harmonic transition-state theory on r²SCAN+rVV10//rev-vdW-DF2 gives the reaction Ru(cymene)(chd)* + O* → Ru(cyclo[C(CH(CH2)(CH3))CHCHC(CH3)CHCH])(chd)* + OH* on Ru(10-15) precovered with 5.9 O per nm² (1.69 nm² cell, chd: 1,3-cyclohexadiene, cymene: p-cymene) (remark: the same calculation in rev-vdW-DF2 missed its lab check on clean surfaces' barriers; the layer rearranges into a higher form than its reference, and a lower one may exist; an adsorbed state may be short-lived; it may split as it lands; the search may have missed a lower arrangement of the layer; may be too fast, as any rise to the separated fragments isn't counted) a log10 of the forward rate constant in s⁻¹ (200 °C, per site at unit coverages) of 1.7, a log10 of the forward rate constant in s⁻¹ (300 °C, per site at unit coverages) of 3.5 and a log10 of the forward rate constant in s⁻¹ (400 °C, per site at unit coverages) of 4.8.
harmonic transition-state theory on r²SCAN+rVV10//rev-vdW-DF2 gives SiHF2* → SiHF* + F* on Mo(111) (remark: the same calculation in rev-vdW-DF2 missed its lab check on barriers) a log10 of the forward rate constant in s⁻¹ (200 °C) of 8.1, a log10 of the forward rate constant in s⁻¹ (300 °C) of 9.0, a log10 of the forward rate constant in s⁻¹ (400 °C) of 9.7 and a log10 of the backward rate constant in s⁻¹ (300 °C, per site at unit coverages) of 8.3.